* MoNb7(100) surface in I4/mmm, no. 139, 9.2 Å film: HSE06 work function Φ 4.59 eV
* MoPd3Pt3(0001) surface in P63/m, no. 176, 9.0 Å film: r²SCAN work function Φ 5.20 eV
* AgSr5Zn4(101) surface in P4/mmm, no. 123, 14.9 Å film: HSE06 work function Φ 2.98 eV
* Bi2GeRh3(100) surface in Cmc21, no. 36, 11.6 Å film: optB88-vdW work function Φ 4.46 eV
* MoV(111) surface in Fd-3m, no. 227, 10.5 Å film: mBEEF work function Φ 3.77 eV
* La2Pd2Au3 in C2/m, (001) surface, 6.7 Å film: HSE06 work function Φ 4.52 eV
* Al3Ti2Zn(100) surface in Cmmm, no. 65, 5.8 Å film: vdW-DF3-opt1 work function Φ 4.25 eV
* V3CrMn in Cmcm, (001) surface, 4.0 Å film: r²SCAN+rVV10 work function Φ 4.77 eV
* Co3Ni(100) surface in Pmmn, no. 59, 4.0 Å film: LDA work function Φ 5.05 eV
* GaSc3(111) surface in Pm-3m, no. 221, 10.0 Å film: HSE06 work function Φ 3.71 eV
* Ni4S, slab cut parallel to the (001) plane, about 10 Å thick, with Pd for the outermost Ni: rMS-RPBEl work function Φ 4.26 eV
* Al3Rh2Ti, slab cut parallel to the (110) plane, about 8 Å thick (on the ordered crystal's own axes): vdW-DF3-opt1 work function Φ 4.67 eV